## ScInS2, slab model of the (11-20) surface, film thickness ~7 Å, plane indexed on the ordered lattice
mTASK results
ionization energy: 4.99 eV

## SrCaCu2Cl8 [I422]
vdW-DF2 results
net moment: 0.16 μB/atom

## NbW2S3Te3 [Cm]
HSEsol results
density of states within about 0.4 eV of the Fermi level: 0.253 states/eV per atom

## K3BiO4 [P-1], neutral oxygen self-interstitial, 32-site supercell, all Δμ = 0 relative to the elemental phases
r²SCAN+D3(BJ) results
defect formation energy: 0.49 eV

## Fe3Si [P4/mmm], neutral Si vacancy, 32-atom cell
optPBE-vdW results
density of states within about 0.4 eV of the Fermi level: 0.984 states/eV per atom
spin polarisation near the Fermi level: 10.12 %
net spin moment of the cell: 29.81 μB
largest spin moment on one atom: 2.266 μB

## CaLa4Ag5 [P4/mmm]
DFT (r2SCAN) results
lattice constant a: 3.788 Å
lattice constant c: 19.02 Å

## Ga5As3Te3 [Pmm2]
DFT (r2SCAN) results
density of states within about 0.4 eV of the Fermi level: 0.040 states/eV per atom

## Ga5AlP3Sb3 [Pmm2], neutral phosphorus vacancy (site 3 of 3), 24-site supercell
r²SCAN+D4 results
remark: doubtful
net spin moment of the cell: 0.500 μB
largest spin moment on one atom: 0.051 μB

## MgCdI4 [P2/m], isolated sheet, 2 monolayers
rev-vdW-DF2 results
computed band gap: 2.03 eV

## In4S3Se3 [Pm], tin dopant on an indium site (site 3 of 8), 1 in every 16 substituted
HSE06+D3(BJ) results
computed gap between filled and empty levels: 0.000 eV

## Pt2NiGa [P4/mmm], neutral platinum vacancy, 32-site supercell, all Δμ = 0 relative to the elemental phases
DFT (PBEsol) results
defect formation energy: 1.72 eV

## ZrTaSi, slab model of the (001) surface, film thickness ~7 Å, plane indexed on the ordered lattice
DFT (PBEsol) results
density of states within about 0.2 eV of the Fermi level: 0.697 states/eV per atom

## TiNbRu2 [P4/mmm], neutral titanium on the niobium site, 32-site supercell, all Δμ = 0 relative to the elemental phases
DFT-LDA results
remark: doubtful: it includes the strain energy of another functional's geometry
defect formation energy: -1.10 eV

## delafossite CuAlO2 [R-3m], palladium dopant on an aluminum site, 1 in every 13 substituted
RS-DDH results
net spin moment of the cell: 1 μB

## Hf5ZrTi2N4 [P1], neutral hafnium vacancy (site 4 of 4), 36-site supercell, all Δμ = 0 relative to the elemental phases
DFT (PBEsol) results
defect formation energy: 4.17 eV

## TaWGe [P31m], niobium dopant on a tantalum site, 1 in every 9 substituted
hybrid DFT (HSE06) results
substitution energy: -0.15 eV

## Cs2AgCuO4 [Amm2]
DFT-LDA results
remark: doubtful
mean electron mass: 2.70 m_e

## Y3MnAl3Ge2 [P-62m]
SevenNet-0 (machine-learned potential) results
energy of formation: -0.67 eV/atom

## Mg2MnSe3 [Cm], neutral magnesium vacancy, 30-site supercell
DD-r²SCANH results
remark: not the ground state
computed widest gap near the Fermi level: 2.384 eV
net spin moment of the cell: 23 μB
largest spin moment on one atom: 4.471 μB

## Ta2MoSe4Te2 [P3m1], antimony dopant on a tellurium site (site 2 of 2), 1 in every 8 substituted
rVV10 results
density of states within about 0.4 eV of the Fermi level: 0.640 states/eV per atom

## Zr2SSe2Te [Cm], isolated sheet, 2 monolayers
r²SCAN+D3(BJ) results
remark: doubtful: the gap is so narrow that the bands may be crossed or inverted
computed smallest direct gap: 0.279 eV

## SrZnGa2 [Cmcm], (0 0 1)-oriented surface, 10.1-Å-thick slab
hybrid DFT (HSE06) results
remark: doubtful: it includes the strain energy of another functional's geometry
surface energy: 0.94 J/m2

## SrGeV2O8 [P-3], neutral vanadium vacancy, 36-site supercell, all Δμ = 0 relative to the elemental phases
DFT (r2SCAN) results
defect formation energy: 12.45 eV

## BaAgSn6 [P4/mmm]
DFT (r2SCAN) results
volume: 30.5 Å³/atom

## Ir2Cu2S3O3 [Cm]
DFT-LDA results
remark: doubtful: it includes the strain energy of another functional's geometry
energy of formation: -0.57 eV/atom

## K2NaGaH6 [Fm-3m]
SG4 results
mean electron mass: 0.35 m_e

## Y4Ag2InGa [R-3m]
DFT (r2SCAN) results
lattice constant a: 5.171 Å
lattice constant c: 25.28 Å

## Ta4VMo [P4/mmm]
DFT (r2SCAN) results
volume: 16.8 Å³/atom

## MgScAu2 [Fm-3m], (1 1 0)-oriented surface, 11.7-Å-thick slab
DFT (PBEsol) results
work function: 3.93 eV

## Ba2SrIn [I-4], (1 0 0)-oriented surface, 14.1-Å-thick slab
DFT (r2SCAN) results
remark: doubtful: it includes the strain energy of another functional's geometry
surface energy: 0.37 J/m2

## Na2AgSbBr6 [R3], neutral silver vacancy, 40-site supercell
hybrid DFT (HSE06) results
computed widest gap near the Fermi level: 2.572 eV
computed gap between filled and empty levels: 0.000 eV

## wurtzite-derived Mg2PN3, indium dopant on a magnesium site, 1 in every 16 substituted
BLYP results
net spin moment of the cell: 0.999 μB
largest spin moment on one atom: 0.255 μB